Simulation summary

According to rev-vdW-DF2, AlH(CH<sub>3</sub>) on EtCp-precovered (3.0 nm⁻²) Al/Ni-terminated NiAl(110) (1.64 nm² of surface per periodic cell) (remark: this method missed its lab check on clean surfaces; an adsorbed state may be short-lived) has an E<sub>f</sub> relative to Al(s) and CH<sub>4</sub>(g) of -0.06 eV.
According to RPBE//rev-vdW-DF2, adsorbed CHCHCH on Rh(100) (remark: the same calculation in rev-vdW-DF2 missed its lab check) has a formation energy relative to CH<sub>4</sub>(g) and H<sub>2</sub>(g) of 3.37 eV.